At the r²SCAN+rVV10 level, VSrBaS4 (P2_1/m) shows an electron mass (along b) of 1.9 m_e, an electron mass (at 15° from a) of 3.2 m_e and an electron mass (at 15° from the normal to the ab plane) of 5.2 m_e. According to r2SCAN meta-GGA, YKP2O7 (Cmcm) has an electron mass (along c) of 0.51 m_e, an electron mass (along b) of 0.53 m_e and an electron mass (along a) of 0.53 m_e.